DFT results

PBEsol gives ordered In0.125Ga0.375Al0.5As (C2) (P = 3 GPa) a V/N of 22.7 Å3/atom.